rhombohedral SrScAlTiO6 (R3) by DFT-r2SCAN → ε∞ (r2SCAN) 4.51